compound & case & method & remark & result \\
\hline
gaseous AlH3(PMe3) & name: trihydrido(trimethylphosphine)aluminium & ωB97X-D3(BJ) & - & zero-point energy 3.681 eV \\
gas-phase dissociative ionization e⁻ + TaF4(NHMe) → TaF3(NHMe) + F⁺ + 2 e⁻ & - & PBE0-D3(BJ)//ωB97X-D3(BJ) & not checked against measurements & reaction threshold energy from thermochemistry at 0 K 23.59 eV \\
a-InGaZnO4 model prepared by cooling at 270 K/ps & O atom (bonded to 2 In, 1 Ga and 1 Zn; 3.68 Å from the defect) at an O vacancy (charge +2; the missing O was bonded to 1 In and 2 Ga; nearest metals Ga at 1.6 Å, Ga at 2.1 Å, In at 2.3 Å, In at 3.3 Å and Zn at 3.6 Å) & r2SCAN & not checked against measurements; a learned potential made the glass; includes a lasting rearrangement of the glass; without the cell's charged background, about 0.2 eV higher per unit of positive charge; with the core hole its sign may differ & O 1s binding energy shift in the initial-state approximation, relative to the O mean in the pristine film -0.30 eV; initial-state O 1s core-level shift (CLS) from the same atom's binding energy in the pristine structure -0.36 eV \\
free-standing (110) slab of cubic (Fm-3m) HfO2 with 8 cation layers & 2 H2O adsorbed on each surface per 36 Å² cell & one-shot HSE06 on r2SCAN+rVV10 orbitals and geometries & not checked against measurements; the film left that phase as it relaxed, and what it became depends on the search & slab energy in excess of the bulk crystal and free H2O at 0 K, divided by the total area of both surfaces -0.421 J m⁻²; ΔE vs. bulk m-phase (P21/c) and free H2O at 0 K 120.2 meV per cation \\
F-decorated O vacancy near the interface of amorphous Al2O3 on amorphous In3GaZn2O8 & 0.6 Å deep in a-In3GaZn2O8, measured from interface 2 & HISS & one site in one model; not checked against measurements & F binding energy at fixed charge state q = +1 (free-atom reference, positive = bound) 6.81 eV \\
van der Waals heterostructure of monolayer BN on polar monolayer In2Te3 (α-In2Se3 structure) & √3×√3 on 1×1 cells, rotated by 30°, the polar layer strained to fit, the polar layer's dipole towards BN, which lies on its fourfold side & optB86b-vdW & not checked against measurements & E_VBM(BN) − E_VBM(polar layer) -1.461 eV; E_V − E_vac for BN (E_vac taken beneath the polar layer) -7.075 eV; conduction band edge difference (BN minus polar layer) 2.566 eV; E_C of BN relative to E_vac on the polar-layer side of the stack -2.409 eV \\
gaseous SiH3(iBu) & name: isobutylsilane & ωB97M-V without VV10//ωB97X-D3(BJ) & not checked against measurements & mean static electronic polarizability volume α′ 11.9 Å³ \\
SiO2 on Si0.75Ge0.25(001) strained to Si & added F atom (bonded to 2 Si at 1.67 to 2.02 Å with an angle of 134°; 1.9 Å into the amorphous SiO2 from the interface) at an O vacancy with added F (charge +1; 1.8 Å into the amorphous SiO2 from the interface) in a stack & HSE06 ΔSCF & atoms' shifts narrowly missed their lab check; one small model of the interface; the alloy is an ordered stand-in & F 1s XPS binding energy from the valence-band edge of Si0.75Ge0.25, calibrated with one measured peak 688.24 eV \\
fluorinated ZnO(10-10) (wurtzite, rearranged, with F) + 1.5 adsorbed HF per nm² & reaction HF(g) → HF(surface, split or whole), cell area 1.34 nm² & r2SCAN+rVV10 & not checked against measurements; a rebuilt layer, which a real surface needn't reach & mean reaction energy between zero coverage and this coverage -1.49 eV; interval-averaged reaction energy (coverage from 0.7/nm² to the current coverage) -1.40 eV \\
Ge-substituted Pca2₁ Hf0.5Zr0.5O2, 6.25% of cation sites & ε = -3% (biaxial), (001) film, Hf15Zr15Ge2O64 SQS supercell, uniform P reversal, oxygen moving across the cation planes via a Pbcm structure & HSE06 on r2SCAN+rVV10 geometries & not checked against measurements & polarization switching barrier 140.3 meV per formula unit \\
elementary step CH2OH* + * → CH2* + OH* on Al-terminated Al3Ti(110) & - & r2SCAN+rVV10//rev-vdW-DF2 & not checked against measurements & reaction energy E_rxn, non-interacting separate adsorbates -1.52 eV \\
rupture of the Si–N linkage upon OH⁻ attack on Si(NH2)2F–NHSiH3 (a molecular model of silicon nitride) in aqueous media & 4 added explicit waters, c(etchant) = 1 mol/L, along the associative path & LC-ωPBE-D3(BJ)/SMD//B3LYP-D4 & this method missed its lab check; in ωB97M-V/SMD it lies below a neighboring minimum, so is no barrier from that side & relative Gibbs energy of TS3 (Si-N scission and H transfer, 25 °C, separated reactants = 0) 20.3 kJ/mol \\